- V4AlSe8 (001) surface (F-43m, cubic), 10.1 Å film: HSE06 ionization potential (IP) 6.29 eV
- SnSeTe (Pnma), (010) surface, 8.1 Å film: HSEsol ionization potential (IP) 5.26 eV
- In2Al3P5 (11-20) surface (R3m, rhombohedral), 8.0 Å film: r²SCAN ionization potential (IP) 5.77 eV
- BaMgO2 (001) surface (Pnma, orthorhombic), 12.0 Å film: HSE06 ionization potential (IP) 5.70 eV